First-principles data

With r2SCAN meta-GGA, we obtain for an atomically thin sheet of InTe (indium(II) telluride) an ionization potential (IP) of 5.65 eV.
With DFT (PBEsol), we obtain for Co₃Ag (space group Imm2, No. 44) a longest Ag bond length in the first coordination shell of 2.755 angstrom.
Calculations on PbZnTe₂ (space group I4/mcm, No. 140) (at 3 gigapascals) with DFT (PBEsol) yield an a-axis length of 7.711 angstrom, a c of 6.886 angstrom, a calculated density of 8.562 g/cm3, a mean distance to the closest neighbouring atom of 2.814 angstrom, a distance from zinc to the closest atom in its first coordination shell of 2.652 angstrom and a longest Zn bond length in the first coordination shell of 2.652 angstrom.
Calculations on SbB5N6 (space group P-6m2) with PBE+D3(BJ) yield a volume of 11.0 A^3/atom.
With r2SCAN meta-GGA, we obtain for Hf2SnSiO8 (space group I-4m2) a calculated E_g of 3.93 eV.
Calculations on Sr₂NbSnO₆ (space group P4/mmm, No. 123) with PW91 (remark: doubtful: it includes the strain energy of another functional's geometry) yield an enthalpy of formation of -2.58 eV atom⁻¹.
With PET-OMat-S (machine-learned potential), we obtain for BiSi2NbO8 (space group I-4m2) (+1.5% uniaxial strain along [001]) a volume of 12.0 A^3/atom.
With HSE06 hybrid DFT, we obtain for Tl2Al2SSe3 (space group P3m1) a calculated smallest direct gap of 1.425 eV.
With PET-MAD-S 1.6 (machine-learned potential), we obtain for TaNbO5 (space group P21/m) a volume of 13.9 A^3/atom.
With r2SCAN meta-GGA, we obtain for ZnCdHgSe₃ (space group P3m1, No. 156) an enthalpy of formation of -0.59 eV atom⁻¹.
With r2SCAN meta-GGA, we obtain for Ba₂TiNbO₆ (space group Fm3̄m, No. 225) a calculated E_g of 0.00 eV.
Calculations on Ta₂NbCN₂ (space group Pm, No. 6) with MS2 (remark: doubtful: it includes the strain energy of another functional's geometry) yield an enthalpy of formation of -0.88 eV atom⁻¹.
Calculations on CdZn₂O₃ (space group P6₃mc, No. 186) with MACE-MPA-0 (machine-learned potential) yield a B_0 of 111 GPa.
With LDA+U, we obtain for Mg₂TiSnO₆ (space group R3, No. 146) ((101̄0) plane strained biaxially by -1.2%) a CBM effective mass of 0.67 m_e.
Calculations on MnCo7 (space group P4/mmm) (+3% biaxial strain in the (001) plane) with MEAM (force field) yield an energy difference ΔE with respect to the unstrained lattice of 7.111 meV per atom and a half-trace of the in-plane stress tensor (compression negative) of 3.707 GPa.
Calculations on WReS₄ (space group Cm, No. 8) ((100) plane strained biaxially by -1.5%) with PBE+D3(BJ) yield a density of states within about 0.2 eV of the Fermi energy of 0.405 states/eV per atom, an energy difference ΔE with respect to the unstrained lattice of 5.154 meV per atom and a half-trace of the in-plane stress tensor (compression negative) of -3.160 GPa.
With PBEsol+D3, we obtain for ordered CsSrCl₁.₅Br₁.₅ (space group P4̄m2, No. 115) (remark: doubtful: it includes the strain energy of another functional's geometry) an enthalpy of formation of -2.55 eV atom⁻¹.
Calculations on Mg2Zn3O5 (space group Cm) (+0.5% uniaxial strain along [100]) with DFT-LDA yield a CBM effective mass of 0.25 m_e.
With PW91, we obtain for CrBiMoSb₃ (space group Pm, No. 6) ([100] axis strained uniaxially by +2.4%) (remark: doubtful) an energy difference ΔE with respect to the unstrained lattice of 4.042 meV per atom and a uniaxial stress (tension positive) of 2.143 GPa.
Calculations on ordered LiTa₀.₅Nb₀.₅O₃ (space group Fm3̄m, No. 225) (at 5 gigapascals) with r2SCAN meta-GGA (remark: doubtful) yield a CBM effective mass of 0.42 m_e.
Calculations on Ge5Si3 (space group P3m1) with r2SCAN meta-GGA yield an a-axis length of 3.936 angstrom, a c of 25.85 angstrom, a calculated density of 4.284 g/cm3, a mean distance to the closest neighbouring atom of 2.401 angstrom, a distance from silicon to the closest atom in its first coordination shell of 2.355 angstrom and a longest Si bond length in the first coordination shell of 2.420 angstrom.
Calculations on In4Te2SeS (space group P3m1) (P3m1 order with 12% unlike pairs) with PET-OMAD-S+D3(BJ) (machine-learned potential) yield a volume of 29.2 A^3/atom.
Calculations on PbGe₃ (space group P6₃mc, No. 186) with DFT (PBEsol) yield a volume of 26.9 A^3/atom.
Calculations on NiIn2TiO6 (space group P-6m2) with PET-OMat-S (machine-learned potential) yield a B_0 of 155 GPa.